First-principles data

Within HSE06, Te on a lattice site in Si (silicon) (charge state +1, total spin 1/2, approximate point group Td (-43m)) (remark: probably depends on the cell's size; sensitive to the k-mesh) is found to have a total spin population on the Si atoms of 0.98 electrons and a total spin population on the Te atoms of 0.01 electrons.